| compound | space group | method | remark | volume [Å³/atom] |
|---|---|---|---|---|
| Pd$_7$Fe$_3$Mn$_2$ | No. 69 | DFT-r2SCAN | not the ground state | 14 |